With r²SCAN+U with the RPA's correction, we obtain for a neutral Vac_V center in VAl2O4 (P4_122) a RPA-corrected vanadium vacancy formation energy of 0.21 eV.